DFT results

1. LuPdIn [No. 189]: PBEsol + Boltzmann transport (remark: the same calculation in r2SCAN missed its lab check) phonon-limited electrical resistivity along a at 673 K 121 μΩ·cm, c-axis phonon-limited resistivity at 673 K 53.6 μΩ·cm, direction-averaged phonon-limited resistivity at 673 K 85.2 μΩ·cm
2. Ti2InC MAX phase: PBEsol + Boltzmann transport (remark: the same calculation in r2SCAN missed its lab check) phonon-limited electrical resistivity along a at 673 K 22.3 μΩ·cm, c-axis phonon-limited resistivity at 673 K 103 μΩ·cm, direction-averaged phonon-limited resistivity at 673 K 30.1 μΩ·cm
3. CaAg [No. 63]: PBEsol + Boltzmann transport (remark: the same calculation in r2SCAN missed its lab check) phonon-limited electrical resistivity along a at 673 K 30.1 μΩ·cm, electrical resistivity due to phonon scattering at 673 K, current along b 27.7 μΩ·cm, c-axis phonon-limited resistivity at 673 K 14.4 μΩ·cm, direction-averaged phonon-limited resistivity at 673 K 21.6 μΩ·cm
4. Ca2MgPt2 [No. 71]: RPBE + Boltzmann transport (remark: the same calculation in r2SCAN missed its lab check) phonon-limited electrical resistivity along a at 673 K 18.8 μΩ·cm, electrical resistivity due to phonon scattering at 673 K, current along b 17.7 μΩ·cm, c-axis phonon-limited resistivity at 673 K 27.9 μΩ·cm, direction-averaged phonon-limited resistivity at 673 K 20.6 μΩ·cm
5. V2B3 [No. 63]: r2SCAN + Boltzmann transport (remark: this method missed its lab check) phonon-limited electrical resistivity along a at 673 K 37.2 μΩ·cm, electrical resistivity due to phonon scattering at 673 K, current along b 46.5 μΩ·cm, c-axis phonon-limited resistivity at 673 K 30.4 μΩ·cm, direction-averaged phonon-limited resistivity at 673 K 36.9 μΩ·cm
6. ZrSi2-type hafnium disilicide: PBEsol + Boltzmann transport (remark: the same calculation in r2SCAN missed its lab check) phonon-limited electrical resistivity along a at 673 K 33.4 μΩ·cm, electrical resistivity due to phonon scattering at 673 K, current along b 84.7 μΩ·cm, c-axis phonon-limited resistivity at 673 K 28.4 μΩ·cm, direction-averaged phonon-limited resistivity at 673 K 39.0 μΩ·cm
7. Al5W [No. 182]: RPBE + Boltzmann transport (remark: the same calculation in r2SCAN missed its lab check) phonon-limited electrical resistivity along a at 673 K 26.6 μΩ·cm, c-axis phonon-limited resistivity at 673 K 41.6 μΩ·cm, direction-averaged phonon-limited resistivity at 673 K 30.2 μΩ·cm
8. Heusler Pd2ScAl [Fm-3m]: PBEsol + Boltzmann transport (remark: the same calculation in r2SCAN missed its lab check; the phonons aren't converged; the lattice has imaginary phonons at 295 K in one or more functionals) phonon-limited electrical resistivity at 673 K 50.0 μΩ·cm
9. LuOs2Si2 [I4/mmm]: PBEsol + Boltzmann transport (remark: the same calculation in r2SCAN missed its lab check) phonon-limited electrical resistivity along a at 673 K 44.8 μΩ·cm, c-axis phonon-limited resistivity at 673 K 35.6 μΩ·cm, direction-averaged phonon-limited resistivity at 673 K 41.3 μΩ·cm
10. YIr2Si2 [I4/mmm]: PBEsol + Boltzmann transport (remark: the same calculation in r2SCAN missed its lab check) phonon-limited electrical resistivity along a at 673 K 53.4 μΩ·cm, c-axis phonon-limited resistivity at 673 K 24.3 μΩ·cm, direction-averaged phonon-limited resistivity at 673 K 38.2 μΩ·cm
11. AlB2-type ScB2 [P6/mmm]: PBEsol + Boltzmann transport (remark: the same calculation in r2SCAN missed its lab check) phonon-limited electrical resistivity along a at 673 K 23.4 μΩ·cm, c-axis phonon-limited resistivity at 673 K 28.0 μΩ·cm, direction-averaged phonon-limited resistivity at 673 K 24.7 μΩ·cm
12. B19 WIr: r2SCAN + SOC + Boltzmann transport (remark: the same calculation in r2SCAN missed its lab check) phonon-limited electrical resistivity along a at 673 K 36.3 μΩ·cm, electrical resistivity due to phonon scattering at 673 K, current along b 30.1 μΩ·cm, c-axis phonon-limited resistivity at 673 K 32.6 μΩ·cm, direction-averaged phonon-limited resistivity at 673 K 32.8 μΩ·cm
13. ZrNi2Al5 [No. 139]: r2SCAN + SOC + Boltzmann transport (remark: the same calculation in r2SCAN missed its lab check) phonon-limited electrical resistivity along a at 673 K 27.0 μΩ·cm, c-axis phonon-limited resistivity at 673 K 61.8 μΩ·cm, direction-averaged phonon-limited resistivity at 673 K 33.2 μΩ·cm
14. β-ZrSi [Cmcm]: RPBE + Boltzmann transport (remark: the same calculation in r2SCAN missed its lab check) phonon-limited electrical resistivity along a at 673 K 39.0 μΩ·cm, electrical resistivity due to phonon scattering at 673 K, current along b 37.6 μΩ·cm, c-axis phonon-limited resistivity at 673 K 29.6 μΩ·cm, direction-averaged phonon-limited resistivity at 673 K 34.9 μΩ·cm
15. BaAg5 [No. 191]: PBEsol + Boltzmann transport (remark: the same calculation in r2SCAN missed its lab check) phonon-limited electrical resistivity along a at 673 K 66.5 μΩ·cm, c-axis phonon-limited resistivity at 673 K 23.0 μΩ·cm, direction-averaged phonon-limited resistivity at 673 K 40.8 μΩ·cm
16. ZrSi2 [Cmcm]: r2SCAN + Boltzmann transport (remark: this method missed its lab check) phonon-limited electrical resistivity along a at 673 K 37.2 μΩ·cm, electrical resistivity due to phonon scattering at 673 K, current along b 88.8 μΩ·cm, c-axis phonon-limited resistivity at 673 K 30.8 μΩ·cm, direction-averaged phonon-limited resistivity at 673 K 42.5 μΩ·cm
17. CaCu5 [P6/mmm]: RPBE + Boltzmann transport (remark: the same calculation in r2SCAN missed its lab check) phonon-limited electrical resistivity along a at 673 K 18.4 μΩ·cm, c-axis phonon-limited resistivity at 673 K 8.89 μΩ·cm, direction-averaged phonon-limited resistivity at 673 K 13.6 μΩ·cm
18. LuRh3B2 [P6/mmm]: PBEsol + Boltzmann transport (remark: the same calculation in r2SCAN missed its lab check; the mean free path is too short for Boltzmann transport to be reliable) phonon-limited electrical resistivity along a at 673 K 195 μΩ·cm, c-axis phonon-limited resistivity at 673 K 33.2 μΩ·cm, direction-averaged phonon-limited resistivity at 673 K 74.3 μΩ·cm
19. CrB-type calcium monosilicide: RPBE + Boltzmann transport (remark: the same calculation in r2SCAN missed its lab check) phonon-limited electrical resistivity along a at 673 K 94.3 μΩ·cm, electrical resistivity due to phonon scattering at 673 K, current along b 161 μΩ·cm, c-axis phonon-limited resistivity at 673 K 58.6 μΩ·cm, direction-averaged phonon-limited resistivity at 673 K 88.5 μΩ·cm
20. D022 Al3Hf [I4/mmm], D022 structure: r2SCAN + SOC + Boltzmann transport (remark: the same calculation in r2SCAN missed its lab check) phonon-limited electrical resistivity along a at 673 K 23.0 μΩ·cm, c-axis phonon-limited resistivity at 673 K 25.0 μΩ·cm, direction-averaged phonon-limited resistivity at 673 K 23.6 μΩ·cm
21. δ-Pd2Al3: r2SCAN + SOC + Boltzmann transport (remark: the same calculation in r2SCAN missed its lab check) phonon-limited electrical resistivity along a at 673 K 13.8 μΩ·cm, c-axis phonon-limited resistivity at 673 K 19.7 μΩ·cm, direction-averaged phonon-limited resistivity at 673 K 15.3 μΩ·cm
22. Pd5AgP [No. 123]: PBEsol + Boltzmann transport (remark: the same calculation in r2SCAN missed its lab check) phonon-limited electrical resistivity along a at 673 K 20.2 μΩ·cm, c-axis phonon-limited resistivity at 673 K 26.3 μΩ·cm, direction-averaged phonon-limited resistivity at 673 K 21.9 μΩ·cm
23. Au2InGa2 [No. 194]: RPBE + Boltzmann transport (remark: the same calculation in r2SCAN missed its lab check) phonon-limited electrical resistivity along a at 673 K 34.5 μΩ·cm, c-axis phonon-limited resistivity at 673 K 63.5 μΩ·cm, direction-averaged phonon-limited resistivity at 673 K 40.7 μΩ·cm
24. V3B4 [No. 71]: RPBE + Boltzmann transport (remark: the same calculation in r2SCAN missed its lab check) phonon-limited electrical resistivity along a at 673 K 26.3 μΩ·cm, electrical resistivity due to phonon scattering at 673 K, current along b 35.1 μΩ·cm, c-axis phonon-limited resistivity at 673 K 32.8 μΩ·cm, direction-averaged phonon-limited resistivity at 673 K 30.9 μΩ·cm